Calculations on BaAgGaSn2 (space group I4mm) with r2SCAN+SOC yield an average DOS within approximately ±0.2 eV of the Fermi level of 0.325 states/eV per atom.

With HISS+SOC, we obtain for NiAuIn (space group Imma) (+1% uniaxial strain along [010]) a theoretical bandgap energy of 0.00 eV.

Calculations on LiSn2I5 (space group #5) (+2% uniaxial strain along [100]) with HSE06 yield a theoretical bandgap energy of 1.74 eV.

With PBEsol+U, we obtain for Ba2IrPtO6 (space group Fm-3m) (remark: not the ground state) an average DOS within approximately ±0.2 eV of the Fermi level of 1.234 states/eV per atom.

With PET-OMAD-S (machine-learned potential), we obtain for KAuO2 (space group #63) (+0.75% biaxial strain in the (001) plane) a strain energy per atom of 0.445 meV per atom and a mean in-plane normal stress in the tension-positive convention of 0.474 GPa.

Calculations on Th4SiGe3Se4 (space group C2/m) with HISS yield a theoretical bandgap energy of 0.00 eV.

Calculations on AuSiP2 (space group #115) with HSE06 yield a theoretical bandgap energy of 0.00 eV.

With HSE06, we obtain for Mg2Zn2OTe3 (space group #8) a theoretical minimum direct band gap of 0.718 eV.

With DD-r2SCANH, we obtain for Tl2PtBr5Cl (space group #107) a theoretical bandgap energy of 2.69 eV.

Calculations on Mg2Cd3HgS6 (space group #156) with mBEEF (remark: doubtful: it includes the strain energy of another functional's geometry) yield a ΔE_f of -0.94 eV per atom.

Calculations on cubic Ti3Sb with PBEsol yield an average DOS within approximately ±0.4 eV of the Fermi level of 1.474 states/eV per atom and a max. Γ phonon freq. (computed cell) of 302.2 cm⁻¹.

Experimentally, MoB2 (P6/mmm) has a band gap of 0 eV (hexagonal, metallic, no gap). Calculations on AlB2-type MoB2 with vdW-DF3-opt1 yield a theoretical bandgap energy of 0.00 eV.

Calculations on Ni7Cu (space group #225) with PBEsol yield an average DOS within approximately ±0.2 eV of the Fermi level of 1.390 states/eV per atom, a spin polarization near E_F of -73.12 % and a maximum atom-resolved spin moment of 0.614 Bohr magnetons.

With PBEsol, we obtain for SrIrZn2 (space group #160) an atomic volume of 21.6 A^3/atom.

Calculations on Pb3Cd2SeTe4 (space group #166) with TM (remark: doubtful: the gap is so narrow that the bands may be inverted) yield an average electron effective mass of 0.16 m_e.

With r2SCAN, we obtain for Be2Ge2PBiAs2 (space group C2) a density ρ of 5.481 g/cm^3, an average nearest-neighbor distance ⟨d_NN⟩ of 2.280 Å, a lattice constant a of 12.31 Å, a b lattice parameter of 5.513 Å, a lattice constant c of 5.520 Å and an angle β between the conventional lattice vectors a and c of 116.6 degrees.

Calculations on PdPt3Ag4 (space group #21) with r2SCAN yield a ΔE_f of 0.01 eV per atom.

With PBEsol, we obtain for VNi3Se4 (space group P-43m) a ΔE_f of -0.46 eV per atom.

With r2SCAN, we obtain for BeZn4S4Te (space group #160) (-2.4% uniaxial strain along [11-20]) an atomic volume of 20.0 A^3/atom.

Calculations on CaMgIn4O8 (space group #6) with r2SCAN+D4 (remark: doubtful) yield a hole effective mass (harmonic mean over directions) of 2.529 m_e.

With r2SCAN, we obtain for Li2Ba2ZrS5 (space group C2/m) a softest optical mode frequency at q = 0 (negative if unstable) of 34.55 cm⁻¹, a mean high-frequency relative permittivity of 5.356 and a directionally averaged long-wavelength refractive index of 2.314.

With PBEsol on HSE06 bands+SOC, we obtain for ScGaN2 (space group #166) (remark: doubtful) a directionally averaged electron mobility at 300 K of 256.7 cm2/V·s, a mobility of electrons within the basal plane at T = 300 K of 248.8 cm2/V·s, a c-axis electron mobility at 300 K of 272.4 cm2/V·s, a direction-averaged hole drift mobility at 300 K of 109.1 cm2/V·s, a μ_h,ab (300 K) of 47.15 cm2/V·s and a hole mobility along the c axis at 300 K of 233.0 cm2/V·s.

With HISS, we obtain for BaCuInSi2 (space group I-4m2) an average DOS within approximately ±0.2 eV of the Fermi level of 0.138 states/eV per atom.

With LDA, we obtain for Mg3CdTe3S (space group #160) an average electron effective mass of 0.16 m_e.

With PBEsol, we obtain for Li4NCl (space group #166) (+1% biaxial strain in the (0001) plane, other dimensions held) a strain energy per atom of 0.889 meV per atom and a mean in-plane normal stress in the tension-positive convention of 1.161 GPa.

Calculations on Ti2Pt2Pd2InAl (space group #115) with HSE06 yield a ΔE_f of -0.94 eV per atom.

With r2SCAN, we obtain for Na3VO4 (space group #121) an atomic volume of 14.7 A^3/atom.

Calculations on PtSiS (space group #29) (at 15 GPa) with evGW0@r2SCAN yield a theoretical minimum direct band gap of 2.784 eV.

Calculations on LaTaSi (space group #129) (on the lattice of LaZrSi) with r2SCAN yield a direction-averaged Drude plasma frequency of 2.405 eV, an unscreened plasma energy in the basal plane of 2.610 eV, an unscreened plasma frequency along c of 1.932 eV, an orientation-averaged ρλ product of 29.55 10⁻¹⁶ Ω m², a basal-plane ρλ of 26.12 10⁻¹⁶ Ω m² and a ρ × λ parallel to the c axis of 40.07 10⁻¹⁶ Ω m².

With MN12-SX, we obtain for Ba2SrSeO6 (space group #225) (on the lattice of Ba2CaSeO6) a theoretical minimum direct band gap of 5.562 eV.

With PBEsol, we obtain for Al4PBiSb2 (space group #115) a stiffness matrix element C13 of 43.16 GPa, a stiffness matrix element C33 of 82.13 GPa, a stiffness matrix element C44 of 36.95 GPa, a Poisson's ratio from the Hill-averaged bulk and shear moduli of 0.278, a polycrystalline P-wave velocity of 4.642 km/s and a transverse acoustic velocity v_T in polycrystalline form of 2.573 km/s.

With r2SCAN+D3(BJ)-ATM, we obtain for Cu2In (space group #160) an atomic volume of 15.3 A^3/atom.